DFT results

Formula & Case & Method & Remark & Result \\
\hline
antipolar orthorhombic ZrO$_2$ (Pbca) with 6.25% of the cations replaced by Sc and 3.12% of the anions by Cl & zero pressure, one Zr$_{30}$Sc$_2$O$_{62}$Cl$_2$ SQS & HSE06 on r²SCAN+rVV10 geometries & not checked against measurements & calculated band gap (counting any defect levels) 5.3 eV \\
vacancy-compensated Mg-doped Pca2₁ HfO$_2$, Mg on 6.25% of cation sites and vacancies on 3.12% of O sites & Hf$_{30}$Mg$_2$O$_{62}$ SQS supercell, one configuration, matched to the polar phase's (111) plane at 0% biaxial strain, own lowest-energy orientation & HSE06 on r²SCAN+rVV10 geometries & not checked against measurements & calculated band gap (counting any defect levels) 5.5 eV \\
Lu-substituted rutile TiO$_2$ with interstitial hydrogen (16-f.u. supercell, 1 Lu_Ti, 1 H_i) & minimum-energy configuration among those examined, symmetry P1, at zero applied stress & DD-PBE0 on r²SCAN+rVV10 geometries & not checked against measurements; the rutile cell can't hold a distortion that may lower it; 4f levels left out & calculated band gap 3.2 eV \\
Ca-deficient perovskite CaTiO$_3$ with 1 Ca-site vacancy and 2 Ca-site Nd per 8 f.u. & lowest-energy ordering found, stress-free Pmm2 structure & DD-PBE0 on r²SCAN+rVV10 geometries & not checked against measurements; 4f levels left out & calculated band gap 4.0 eV \\
polar orthorhombic (Pca21) ZrO2 with Sc on 6.25% of the cation sites and Mo on 3.12% of the cation sites & stress-free, one quasi-random Zr29Sc2MoO64 cell & HSE06 on r²SCAN+rVV10 geometries & not checked against measurements & calculated band gap (counting any defect levels) 3.2 eV \\
antipolar orthorhombic (Pbca) Hf0.75Zr0.25O2 with Ba on 6.25% of the cation sites and compensating vacancies on 3.12% of the O sites & stress-free, one quasi-random Hf23Zr7Ba2O62 cell & LDA & not checked against measurements & calculated band gap (counting any defect levels) 3.9 eV \\
nonpolar Pbcn phase of HfO$_2$ with 3.12% of the cations replaced by La, 3.12% by Y and 1.56% of the O atoms removed for charge neutrality & zero pressure, one Hf$_{30}$LaYO$_{63}$ SQS & r²SCAN+rVV10 & not checked against measurements & calculated band gap (counting any defect levels) 4.0 eV \\
polar orthorhombic (Pca21) HfO2 with La on 6.25% of the cation sites and compensating vacancies on 1.56% of the O sites & clamped to the polar phase's (001) plane at +2% biaxial strain, in its own lowest orientation, one quasi-random Hf30La2O63 cell & r²SCAN+rVV10 & not checked against measurements & calculated band gap (counting any defect levels) 4.0 eV \\
antipolar orthorhombic ZrO$_2$ (space group Pbca) doped with Al on 12.5% of cation sites and compensating vacancies on 3.12% of O sites, dopants filling successive adjacent cation planes stacked along the polar-phase b axis & Zr$_{28}$Al$_4$O$_{62}$ supercell, cell shape and volume relaxed to zero stress & HSE06 on r²SCAN+rVV10 geometries & not checked against measurements & calculated band gap (counting any defect levels) 5.2 eV \\
polar orthorhombic HfO$_2$ with Ti substituting for 6.25% of the cations & biaxially strained (0%) (001) film, single Hf$_{30}$Ti$_2$O$_{64}$ SQS, coherent polarization reversal by exchange of the polar and nonpolar spacer layers & HSE06 on r²SCAN+rVV10 geometries & - & calculated band gap (at the transition state) 4.8 eV \\
polar orthorhombic (Pca21) HfO2 with Er on 6.25% of the cation sites and compensating vacancies on 1.56% of the O sites & (111) film at +2% biaxial strain, one quasi-random Hf30Er2O63 cell, uniform polarization reversal with oxygen crossing the cation planes, through Pbcm & HSE06 on r²SCAN+rVV10 geometries & 4f levels left out & calculated band gap (at the transition state) 4.9 eV \\
Ce-substituted Pbca HfO$_2$ (antipolar orthorhombic), Ce/(all cations) = 12.5% & Hf$_{28}$Ce$_4$O$_{64}$ SQS supercell, one configuration, matched to the polar phase's (111) plane at 0% biaxial strain, own lowest-energy orientation & HSE06 on r²SCAN+rVV10 geometries & not checked against measurements & calculated band gap (counting any defect levels) 4.0 eV \\
w-ZnO with 2.08% Zr and 2.08% compensating vacancies on the cation sublattice & stress-free, single Zn$_{46}$ZrO$_{48}$ special quasirandom structure, collective polarization reversal through the hexagonal-BN-like intermediate & HSE06 on r²SCAN+rVV10 geometries & - & calculated band gap (at the transition state) 2.7 eV \\
rock-salt MgO supercell with 2 of its 16 Mg atoms replaced by Cd & one quasi-random cell, stress-free, space group Fmmm & HSE06 on r²SCAN+rVV10 geometries & not checked against measurements & calculated band gap 5.2 eV \\
2-QL In$_2$S$_3$ film (α-In$_2$Se$_3$ prototype) with AcBbA–BcCaB stacking and a tetrahedral–tetrahedral interface & out-of-plane pressure of 8 GPa, stacking labeled bottom to top, anions in uppercase & HSE06 on r²SCAN+rVV10 geometries & not checked against measurements; a layer's own planes slip at some shifts, so it may keep its form only by symmetry & calculated band gap 1.9 eV \\
P42/nmc tetragonal HfO$_2$, Pr on 18.8% of cation sites, compensating O vacancies on 4.69% of O sites & zero pressure, one Hf$_{26}$Pr$_6$O$_{61}$ SQS & r²SCAN+rVV10 & not checked against measurements; the tetragonal cell is distorted, and is tetragonal only on average; nearer to cubic than to tetragonal; 4f levels left out & calculated band gap (counting any defect levels) 4.4 eV \\